Calculated properties

According to GW (G0W0 from PBE), ordered W0.5Mo0.5O3 [Amm2] has a calculated direct gap Eg,dir of 2.418 eV.
According to PBE, a sheet of WHfS4 (on the lattice of WMoS4) has a density of states within about 0.2 eV of the Fermi energy of 0.472 states/eV per atom.